First-principles data

Formula & Space group & System & Method & Remark & Electron effective mass [m_e] \\
\hline
Y2Lu2S3O3 & C2 & - & r2SCAN & doubtful & 1.48 \\
Ti4Ni3PtSi4 & P-43m & - & PBEsol & - & 0.88 \\
2H-WTe2 & - & 2D slab, number of layers: 1 & SCAN & - & 0.29 \\
Bi2MnSe2Te2 & R-3m & - & PBE+D3(BJ) & - & 0.12 \\
Li2BiAsO6 & R3 & - & AM05 & - & 0.48 \\
GaInAlB3N3P3 & P3 & - & PBE & - & 0.26 \\
AlInScN3 & P3m1 & - & PBE & - & 0.54 \\
AlScO3 & R32 & - & PBEsol & doubtful & 1.81 \\
Zn3CdS3Se & R3m & - & PBEsol & - & 0.14 \\
ScGaO3 & R32 & - & TPSS & - & 0.41 \\
2H-WSSe & P63mc & - & LDA & - & 0.46 \\
HfSiO4 & I41md & - & LAK & - & 1.43 \\